Calculated properties

AlPtSr$_2$ (R3m), (11$\bar{2}$0) surface plane, 6.5 Å thick layer
functional: HSE
mean density of states in a window of roughly ±0.2 eV centred on E$_F$: 0.645 states/eV per atom